Computed values

Formula & Space group & Case & Functional & Remark & Result \\
\hline
monoclinic HfO2 & P21/c & interstitial W, net spin 0 μB at charge +6 and 1 μB at charge +5 & HSE & an unsure charge correction & mass-weighted displacement ΔQ between charge states +6 and +5 2.28 amu^½ Å; largest atomic displacement between the +6 and +5 charge states 0.11 Å \\
4H-carborundum & - & Sc-C pair (Sc_Si–C_i), quasi-cubic Si site, spin moment 0 μB in charge state +1 and 1 μB in charge state 0 & r²SCAN & - & mass-weighted displacement ΔQ between charge states +1 and 0 1.76 amu^½ Å; largest atomic displacement between the +1 and 0 charge states 0.21 Å \\